amorphous In-Ga-Zn oxide (In:Ga:Zn = 2:3:1), Ga atom (bonded to 5 O at 1.91 to 1.95 Å), defect-free, quenched sample 5 | r2SCAN with semicore states (remark: such values missed their lab check; a learned potential made the glass) | ⁷¹Ga quadrupole coupling C_Q (eQV_zz/h) 12.7 MHz
amorphous oxide with a metal composition of In:Ga:Zn = 3:1:1, Ga atom (bonded to 4 O; 1.80 Å from the defect) at an O vacancy (charge +2; the missing O was bonded to 2 In and 1 Ga; nearest metals Ga at 1.8 Å, In at 2.0 Å, In at 2.5 Å, In at 3.4 Å and Zn at 3.5 Å) | LAK on r2SCAN geometries (remark: such values missed their lab check; a learned potential made the glass; includes a lasting rearrangement of the glass) | ⁷¹Ga quadrupole coupling C_Q (eQV_zz/h) 17.5 MHz
amorphous gallium zinc oxide with an atomic Ga:Zn ratio of 2:1, Ga atom (with a share of the trapped electrons; neighbours O at 1.88, 1.93 and 1.95 Å; nearest metal Zn at 2.42 Å; 2.78 Å from the defect) at interstitial H (charge -1; as a hydroxyl; nearest metals Ga at 2.4 Å, Ga at 2.6 Å, Ga at 2.8 Å, Ga at 2.9 Å and Ga at 3.1 Å) | r2SCAN (remark: such values missed their lab check; a learned potential made the glass; metals trap two of the electrons) | ⁷¹Ga quadrupole coupling C_Q (eQV_zz/h) -24.0 MHz | asymmetry parameter η of the electric field gradient tensor 0.20
amorphous oxide with a metal composition of In:Ga:Zn = 1:4:1, Ga atom (bonded to 4 O; 2.41 Å from the defect) at interstitial H (charge -1; as a hydroxyl; nearest metals Ga at 2.4 Å, In at 2.4 Å, Ga at 2.5 Å, Zn at 2.6 Å and Ga at 2.7 Å) | r2SCAN (remark: such values missed their lab check; a learned potential made the glass; metals trap two of the electrons, and in HSE06 such forms are almost never as stable as charge +1) | ⁷¹Ga quadrupole coupling C_Q (eQV_zz/h) -16.2 MHz | asymmetry parameter η of the electric field gradient tensor 0.09
amorphous Ga-Zn oxide (Ga:Zn = 1:1), Ga atom (bonded to 4 O; 3.26 Å from the defect) at an O vacancy (charge +2; the missing O was bonded to 2 Ga and 1 Zn; nearest metals Zn at 1.6 Å, Ga at 2.2 Å, Ga at 2.6 Å, Zn at 3.2 Å and Ga at 3.3 Å) | HSE06 on r2SCAN geometries (remark: such values missed their lab check; a learned potential made the glass; includes a lasting rearrangement of the glass) | ⁷¹Ga quadrupole coupling C_Q (eQV_zz/h) 23.4 MHz
amorphous Ga-Zn oxide (Ga:Zn = 5:1), Ga atom (bonded to 4 O; 3.37 Å from the defect) at interstitial H (charge -1; as H on metal; nearest metals Ga at 1.5 Å, Ga at 2.5 Å, Ga at 2.8 Å, Ga at 2.9 Å and Ga at 2.9 Å) | r2SCAN (remark: such values missed their lab check; a learned potential made the glass; usually not the lowest form at this charge; includes a lasting rearrangement of the glass) | ⁷¹Ga quadrupole coupling C_Q (eQV_zz/h) 19.9 MHz | asymmetry parameter η of the electric field gradient tensor 0.83
amorphous indium gallium oxide with an atomic In:Ga ratio of 1:5, Ga atom (bonded to 5 O at 1.87 to 2.14 Å), defect-free, quenched sample 3 | r2SCAN with semicore states (remark: such values missed their lab check; a learned potential made the glass) | ⁷¹Ga quadrupole coupling C_Q (eQV_zz/h) -20.7 MHz
amorphous oxide with a metal composition of In:Ga:Zn = 3:2:1, Ga atom (bonded to 4 O; 3.36 Å from the defect) at an O vacancy holding one H (charge -1; as H on metal; the missing O was bonded to 2 In and 1 Ga; nearest metals Ga at 1.7 Å, In at 1.8 Å, In at 2.2 Å, Ga at 3.1 Å and Ga at 3.4 Å) | r2SCAN (remark: such values missed their lab check; a learned potential made the glass; it may ionize in a larger cell; metals trap two of the electrons, and in HSE06 such forms are almost never as stable as charge +1) | ⁷¹Ga quadrupole coupling C_Q (eQV_zz/h) 20.5 MHz | asymmetry parameter η of the electric field gradient tensor 0.83
amorphous oxide with a metal composition of In:Ga:Zn = 2:1:1, Ga atom (bonded to 6 O; 3.47 Å from the defect) at two interstitial H from a split H2 (charge 0; as one H on metal and a hydroxyl; the metals nearest to either H are In at 1.7 Å, Zn at 2.5 Å, Ga at 2.6 Å, In at 2.6 Å and Ga at 3.0 Å) | HSE06 on r2SCAN geometries (remark: such values missed their lab check; a learned potential made the glass; the structure isn't a minimum in HSE06) | ⁷¹Ga quadrupole coupling C_Q (eQV_zz/h) -23.0 MHz
amorphous gallium zinc oxide with an atomic Ga:Zn ratio of 1:2, Ga atom (bonded to 4 O at 1.83 to 2.05 Å), defect-free, quenched sample 7 | r2SCAN with semicore states (remark: such values missed their lab check; a learned potential made the glass) | ⁷¹Ga quadrupole coupling C_Q (eQV_zz/h) 28.7 MHz
amorphous oxide with a metal composition of In:Ga:Zn = 1:2:1, Ga atom (bonded to 3 O; to 4 O without the defect; 2.37 Å from the defect) at an O vacancy (charge 0; the missing O was bonded to 1 In and 2 Ga; nearest metals Ga at 1.6 Å, In at 1.9 Å, Ga at 2.4 Å, Zn at 2.8 Å and In at 3.6 Å) | LAK on r2SCAN geometries (remark: such values missed their lab check; a learned potential made the glass) | ⁷¹Ga quadrupole coupling C_Q (eQV_zz/h) 64.3 MHz
InGaZnO4 (amorphous), Ga atom (bonded to 4 O; 3.79 Å from the defect) at an O vacancy with one H 3.5 Å away (charge -1; as H on metal; the missing O was bonded to 3 In and 1 Zn; the metals nearest to the vacant site are Zn at 1.5 Å, Zn at 1.7 Å, Zn at 1.8 Å, Zn at 2.4 Å and Zn at 3.2 Å) | r2SCAN (remark: such values missed their lab check; a learned potential made the glass; metals trap two of the electrons, and in HSE06 such forms are almost never as stable as charge +1; includes a lasting rearrangement of the glass) | ⁷¹Ga quadrupole coupling C_Q (eQV_zz/h) 10.7 MHz | asymmetry parameter η of the electric field gradient tensor 0.84
amorphous Ga2O3, Ga atom (bonded to 4 O at 1.84 to 1.90 Å) (the higher in coupling of 2 such), defect-free, quenched sample 7 | LAK on r2SCAN geometries (remark: such values missed their lab check; a learned potential made the glass) | ⁷¹Ga quadrupole coupling C_Q (eQV_zz/h) 13.6 MHz
amorphous oxide with a metal composition of In:Ga:Zn = 1:3:2, Ga atom (neighbours O at 1.83, 1.89 and 1.93 Å; H at 1.55 Å; nearest metal Ga at 3.11 Å; 1.55 Å from the defect) at an O vacancy with one H 3.8 Å away (charge -1; as H on metal; the missing O was bonded to 3 Ga; the metals nearest to the vacant site are Ga at 1.4 Å, In at 2.1 Å, Zn at 2.4 Å, Ga at 3.3 Å and Ga at 3.4 Å) | HSE06 on r2SCAN geometries (remark: such values missed their lab check; a learned potential made the glass; metals trap two of the electrons, and in HSE06 such forms are almost never as stable as charge +1) | ⁷¹Ga quadrupole coupling C_Q (eQV_zz/h) -28.3 MHz | asymmetry parameter η of the electric field gradient tensor 0.39
amorphous indium gallium oxide with an atomic In:Ga ratio of 2:1, Ga atom (bonded to 5 O; 3.38 Å from the defect) at an O vacancy holding one H (charge +1; as H on metal; the missing O was bonded to 2 In and 2 Ga; nearest metals Ga at 1.8 Å, In at 2.2 Å, Ga at 2.3 Å, In at 2.4 Å and Ga at 3.4 Å) | LAK on r2SCAN geometries (remark: such values missed their lab check; a learned potential made the glass; the structure isn't a minimum in HSE06) | ⁷¹Ga quadrupole coupling C_Q (eQV_zz/h) 8.5 MHz
amorphous indium gallium oxide with an atomic In:Ga ratio of 1:2, Ga atom (bonded to 5 O; to 4 O without the defect; 2.53 Å from the defect) at interstitial H (charge -1; as a hydroxyl; nearest metals Ga at 2.4 Å, Ga at 2.5 Å, Ga at 2.6 Å, Ga at 2.6 Å and In at 2.8 Å) | HSE06 on r2SCAN geometries (remark: such values missed their lab check; a learned potential made the glass; metals trap two of the electrons, and in HSE06 such forms are almost never as stable as charge +1; includes a lasting rearrangement of the glass) | ⁷¹Ga quadrupole coupling C_Q (eQV_zz/h) -17.7 MHz
amorphous indium gallium oxide with an atomic In:Ga ratio of 1:1, Ga atom (bonded to 5 O at 1.86 to 2.08 Å) (the higher in coupling of 2 such), defect-free, quenched sample 6 | LAK on r2SCAN geometries (remark: such values missed their lab check; a learned potential made the glass) | ⁷¹Ga quadrupole coupling C_Q (eQV_zz/h) 24.8 MHz
amorphous oxide with a metal composition of In:Ga:Zn = 2:1:2, Ga atom (bonded to 4 O; 3.74 Å from the defect) at interstitial H (charge -1; as H on metal; nearest metals Zn at 1.7 Å, Zn at 1.7 Å, In at 3.2 Å, In at 3.2 Å and Zn at 3.5 Å) | LAK on r2SCAN geometries (remark: such values missed their lab check; a learned potential made the glass; usually not the lowest form at this charge) | ⁷¹Ga quadrupole coupling C_Q (eQV_zz/h) 17.7 MHz